We ran DFT (r2SCAN) on tetragonal Ca2Pd12Cd2BN in P-4m2 and found that its crystallographic density Dx is 9.63 g/cc, its decomposition energy ΔEd (compound minus competing phases) is 111 meV/atom, its atomisation energy per atom is 4.12 eV/atom and its N(EF) is 0.18 per eV per atom.
When trigonal ScInSb2B3N3Te6 in P3 is calculated with rev-vdW-DF2, the computed energy band gap is 0.12 eV.
When monoclinic Ag2NiGa2Te5 in C2 is calculated with r²SCANh, the largest local moment is 1.37 μ_B, the spontaneous magnetization is 0.00 T and the E(lowest non-FM order) − E(FM) is -21 meV per magnetic atom.
When trigonal Sn2GeTe3 in P31 is calculated with DFT (r2SCAN), the volume is 31.5 Å^3/atom.
We ran hybrid DFT (HSE06) on orthorhombic Nb2I5Br in Pmmn and found that its computed energy band gap is 1.17 eV.
When orthorhombic B4CN2 in Imma is calculated with anisotropic Eliashberg theory in PBEsol, the Tc obtained by solving the anisotropic Eliashberg equations is 0.8 K.
When tetragonal BaBe8As2P4 in I-4m2 is calculated with hybrid DFT (HSE06), the computed energy band gap is 0.38 eV.
When monoclinic Cs6Sr2Si2S8IBr in P21 is calculated with DFT (r2SCAN), the total magnetic moment per atom is 0.00 μB per atom.